{"compound": "Zr₂N", "space_group": "P3̄m1", "method": "r²SCAN+SOC", "D(E) averaged from about 0.4 eV below to about 0.4 eV above EF [states/eV per atom]": 0.722}
{"compound": "TaHfTeSSe₂", "space_group": "C2/m", "method": "r²SCAN+rVV10", "D(E) averaged from about 0.4 eV below to about 0.4 eV above EF [states/eV per atom]": 0.368}
{"compound": "MgScPdNi", "space_group": "F-43m", "system": "neutral Mg vacancy, 32-atom cell", "method": "HSE06", "D(E) averaged from about 0.4 eV below to about 0.4 eV above EF [states/eV per atom]": 0.489}
{"compound": "SnSi4CGe4", "space_group": "I-4m2", "system": "P substituting for C, 1 in 5", "method": "r²SCAN+SOC", "D(E) averaged from about 0.4 eV below to about 0.4 eV above EF [states/eV per atom]": 0.142}
{"compound": "PbFCl-type CeOCl", "space_group": "P4/nmm", "method": "PBEsol", "D(E) averaged from about 0.4 eV below to about 0.4 eV above EF [states/eV per atom]": 2.294, "spin polarization near the Fermi level [%]": 87.27, "largest local magnetic moment (spin contribution) [Bohr magnetons]": 0.945}
{"compound": "HfRuGe", "space_group": "Cc", "system": "Sn substituting for Ge (next to 3 Hf and 6 Ru), 1 in 12", "method": "HSE06", "D(E) averaged from about 0.4 eV below to about 0.4 eV above EF [states/eV per atom]": 0.255}
{"compound": "Al₂WTi₃C₂", "space_group": "P3m1", "method": "BEEF-vdW", "D(E) averaged from about 0.4 eV below to about 0.4 eV above EF [states/eV per atom]": 0.401}
{"compound": "Ru₂SrGe₂", "space_group": "I4/mmm", "method": "vdW-DF3-opt2", "D(E) averaged from about 0.4 eV below to about 0.4 eV above EF [states/eV per atom]": 0.506}
{"compound": "ZnSc₆Se₅", "space_group": "C2/m", "system": "neutral vacant Sc site (site 2 of 2), 36-atom supercell", "method": "r²SCAN", "D(E) averaged from about 0.4 eV below to about 0.4 eV above EF [states/eV per atom]": 0.393}
{"compound": "VIr3", "space_group": "Pm-3m", "system": "Mn substituting for Ir, 1 in 24", "method": "vdW-DF-cx", "D(E) averaged from about 0.4 eV below to about 0.4 eV above EF [states/eV per atom]": 0.654, "spin polarization near the Fermi level [%]": -6.04, "total spin magnetic moment of the cell [Bohr magnetons]": 1.452, "largest local magnetic moment (spin contribution) [Bohr magnetons]": 1.764}
{"compound": "Co₃RuLa₂", "space_group": "P6₃/mmc", "system": "Ru-site Ir, 1 in every 6 substituted", "method": "vdW-DF2", "D(E) averaged from about 0.4 eV below to about 0.4 eV above EF [states/eV per atom]": 1.561}
{"compound": "Ni₂PdCoSi₄", "space_group": "Pm", "system": "Ni-site Pt (6-fold site), x_Pt = 25%", "method": "HSE06", "D(E) averaged from about 0.4 eV below to about 0.4 eV above EF [states/eV per atom]": 0.192}